First-principles data

According to HSE06 on r2SCAN geometries, an O atom (bonded to 3 In; 2.77 Å from the defect) at an O vacancy holding one H (charge +1; as H on metal; the missing O was bonded to 2 In, 1 Ga and 1 Zn; nearest metals Ga at 1.8 Å, In at 2.2 Å, In at 2.3 Å, Zn at 2.4 Å and In at 3.6 Å) in non-crystalline InGaZnO4 formed by cooling at 270 kelvin per picosecond (remark: such values missed their lab check; a learned potential made the glass; the sign means little, as η is near 1) has an electric quadrupole coupling constant C_Q of the O-17 nucleus of -4.39 MHz.